DFT results

With rev-vdW-DF2, we obtain for the reaction AlCl* → Al* + Cl* on Al/Ir-terminated IrAl(110) a length of the breaking Al-Cl bond in the transition state of 2.78 Å, a magnitude of the TS imaginary frequency with the slab atoms held fixed of 112 cm-1, a q_Bader(ads) at the TS of 0.58 e and a ZPE correction to Ea,fwd of -0.02 eV. Calculations on the reaction O-[C5H13O2Si]* + Hf(MeCp)2Me(OMe) → O-Hf(MeCp)2(OMe)* + [C5H13O2Si]Me (Hf(MeCp)2Me(OMe) = methoxo(methyl)bis(methylcyclopentadienyl)hafnium) at a full inhibitor layer of trimethoxy(propyl)silane (bound by Si(nPr)(OMe)3 + H* → SiC5H13O2* + CH4O; 2.8 per nm²), less one molecule per cell, on amorphous SiO2 with 4.1 OH per 100 Å² of surface (surface cell area 1.45 nm², p = 10 Pa) with transition-state theory on ωB97M-V//r2SCAN+rVV10 (remark: not checked against measurements; a spectator ligand has slipped on or left its metal; an unconfirmed saddle; one patch of a glass that a learned potential made; the separated products may be too high; the slab has a lower form; with estimated vibrations) yield a common logarithm of the net per-site reaction rate in s⁻¹ at 150 °C, competition from other reactions ignored of -20.6, a common logarithm of the net per-site reaction rate in s⁻¹ at 250 °C, competition from other reactions ignored of -17.2 and a common logarithm of the net per-site reaction rate in s⁻¹ at 350 °C, competition from other reactions ignored of -14.9.